Simulation summary

## FeCo4Ga (space group C2/m)
DFT (r2SCAN) results
mean Bader charge (Fe): 0.29 e
mean Bader charge (Co): -0.11 e
mean Bader charge (Ga): 0.16 e

## TiPt4Zn2Ga (space group P4/mmm)
DFT (r2SCAN) results
mean Bader basin volume (Ti): 8.9 Å³
mean Bader basin volume (Pt): 19.2 Å³
mean Bader basin volume (Zn): 10.5 Å³
mean Bader basin volume (Ga): 10.7 Å³

## LaPt4Zn (space group P-6m2)
DFT (r2SCAN) results
volume: 18.5 Å³/atom

## Ba2IrGa6 (space group P-3m1)
DFT (r2SCAN) results
volume: 23.9 Å³/atom

## Ba3Ge2P4 (space group C2/c)
r2SCAN+rVV10 results
hole mass (along a): 1.0 m_e
hole mass (normal to the ab plane): 1.5 m_e
hole mass (along b): 2.2 m_e

## BaBi7Ti6O24 (space group P1)
DFT (r2SCAN) results
calculated band gap: 0.29 eV

## SrLa2Sb2 (space group P4/mbm)
r2SCAN+rVV10 results
formation energy: -1.23 eV/atom

## La2UZrN4 (space group P2/m)
DFT (r2SCAN) results
nearest neighbours (U–N): 2.29 Å
nearest neighbours (Zr–N): 2.29 Å
nearest neighbours (La–N): 2.68 Å

## C10H8N4I4 (space group P-1)
r2SCAN+rVV10 results
distance to the next valence band: 0.07 eV

## ordered Mg0.5Cd0.5TiO3 (space group R3)
DFT (r2SCAN) results
electron density of states mass: 12 m_e
effective density of conduction states at 300 K: 1.1e+21 per cm³
distance to the next conduction band: 0.14 eV
hole mass: 2.0 m_e
hole density of states mass: 2.9 m_e
effective density of valence states at 300 K: 1.2e+20 per cm³

## Ho2Pt9Ge3 (space group C2/c)
DFT (r2SCAN) results
remark: 4f levels left out
calculated band gap with spin-orbit coupling: 0.00 eV

## Pt2TiAl (space group I4/mmm)
DFT (r2SCAN) results
nearest neighbours (Pt–Al): 2.71 Å
nearest neighbours (Pt–Ti): 2.71 Å